DFT results

Al(111) slab, initially bare, with H surface coverage of 10.9 atoms per square nanometre, reaction 1/2 H2(g) → H(surface), 0.83 nm² cell by r2SCAN+rVV10 (remark: this method missed its lab check; a rebuilt layer, which a real surface needn't reach) => average reaction energy from zero to this coverage 0.08 eV, avg. reaction energy, initial coverage 7.3 nm⁻², final coverage as stated 0.05 eV